m-ZrO2, rhenium incorporated on the zirconium sublattice, net spin 1 μB at charge -4 and 0 μB at charge -5 | r²SCAN (remark: one charge is never the lowest (negative U); the host also self-traps holes; such values missed their lab check) | emission bandwidth at 0 K for hole capture by a center of charge -5: 0.46 eV
the gas-phase reaction Rh(allyl)(C2H4)2 + H2 → RhH(C2H4)2 + propene | transition-state theory on ωB97M(2)//PBE0-D3(BJ) (remark: not checked against measurements; the saddle lies below the separated products; oxidative addition wasn't searched) | log10 of the pseudo-first-order rate coefficient (s⁻¹) at 200 °C under 100 Pa of the co-reactant: -1.4 | log10 of the pseudo-first-order rate coefficient (s⁻¹) at 300 °C under 100 Pa of the co-reactant: -0.5 | log10 of the pseudo-first-order rate coefficient (s⁻¹) at 400 °C under 100 Pa of the co-reactant: 0.1
Sc5Si3 [P63/mcm] | rev-vdW-DF2 | Δ_fH at T = 298 K within the harmonic approximation: -0.789 eV per atom
the (-122) twin boundary in monoclinic HfO2 | GGA-PBEsol (remark: from thin grains and few k-points, so it can be tenths of an eV off; the two grains' band edges are offset, which narrows the gap) | E_HO − E_VBM(bulk): 0.01 eV | E_LUL − E_CBM,bulk: 0.11 eV
the gas-phase reaction AlH3(N(CH3)3) → AlH3 + N(CH3)3 | ωB97M(2)//PBE0-D3(BJ) (remark: the same calculation in ωB97M-V missed its lab check) | molar enthalpy of reaction at 298 K: 137.0 kJ/mol
amorphous Si3N4 surface with 4.3 NH2 nm⁻² and 4.3 NH nm⁻², reaction N-H* + MoO2Cl2 → N-MoO2Cl* + HCl at a full inhibitor layer of butylamine (bound by BuNH2 → C4H11N*; 1.7 per nm²), 1.16 nm² cell | r²SCAN+rVV10 (remark: not checked against measurements; its edge-sharing tetrahedra may be unusually reactive; one patch of a glass that a learned potential made; the separated products may be too high; the slab has a lower form) | reaction energy between isolated reactants and isolated products: -0.25 eV
gas-phase dissociative ionization e⁻ + ZrCl(NMe2) → ZrCl⁺ + NMe2 + 2 e⁻ | B2GP-PLYP-D3(BJ)//ωB97X-D3(BJ) (remark: not checked against measurements; a ground state's spin is unsure) | thermochemical onset at 0 K: 10.64 eV
dissociative electron capture by gaseous HfF2 to give HfF⁻ and atomic fluorine | r²SCAN-D4//ωB97X-D3(BJ) (remark: not checked against measurements; the spin-orbit correction may lower a closed shell slightly too much) | thermochemical onset at 0 K: 6.56 eV
SiC [P63mc], recoiling Si atom, 4H polytype, on one of the polytype's inequivalent sites, bonded to 4 C, 192-atom cell at 0 K, kicked about 3° off the line of one of its bonds, towards that neighbour, 3° from pointing at a bonded neighbour, 109° from the c axis, on a line that passes 0.1 Å from the C atom 1.9 Å ahead | r²SCAN molecular dynamics (remark: not checked against measurements; from the kinematics of one head-on collision with a free atom) | threshold Xe ion energy for any lasting displacement damage: 37.2 eV | minimum incident electron energy to transfer the threshold displacement energy (any surviving defect): 226 keV
H-covered Ge(001)-2×1, with its top layer of Si, reaction H* + H* → H2(g) (recombinative desorption; both atoms leave one Si atom) with both atoms from the first of two neighbouring top atoms that aren't dimerised (SiH-H and SiH-H), 2.56 nm² cell | r²SCAN+rVV10 (remark: this method missed its lab check on barriers; the saddle covers only part of the step) | reaction barrier: 1.99 eV | reverse barrier from the adsorbed products: 0.27 eV
SiH4 adsorbed on Co/Si-terminated CoSi(100) precovered with 8.5 Cl per nm², 1.17 nm² cell | r²SCAN+rVV10//rev-vdW-DF2 (remark: the same calculation in rev-vdW-DF2 missed its lab check on clean surfaces; the surface itself rearranges; it may split as it lands; the slab's lower magnetic state isn't used; it binds differently on the clean surface) | change in adsorbate binding energy from the clean surface (positive = weakened, negative = strengthened): 1.13 eV
InRhLa [P-62m], r2SCAN structure | HSE06 + Boltzmann transport with a constant relaxation time (remark: the same calculation in r2SCAN missed its lab check on Hall coefficients for a constant mean free path; a component's sign depends on the scattering that is assumed) | weak-field ordinary Hall coefficient at 295 K with the magnetic field along the a axis: -3.00 ×10⁻¹⁰ m³/C | ordinary part of the weak-field Hall coefficient at 295 K for H//c (R_H < 0 if electron-like): -6.71 ×10⁻¹⁰ m³/C | direction-averaged ordinary low-field Hall coefficient R_H at 295 K (negative for electrons): -4.24 ×10⁻¹⁰ m³/C